Within WC, Bi2In3AgAu3 (space group C2221, orthorhombic) is found to have a calculated band gap of 0.0 eV.
Within HSE06, Sc3As2Bi (space group P63/mmc, hexagonal) (on the lattice of Sc3P2Bi) is found to have a density of states within about 0.4 eV of the Fermi energy of 0.242 states/eV per atom.
Cu2BaO2 (space group I41/amd, tetragonal) was studied in PBEsol, where its calculated direct band gap equals 1.263 eV.
Within PBEsol, Ga2CuIr2FeTi2 (space group I222, orthorhombic) is found to have an atomic volume of 13 Å³ per atom.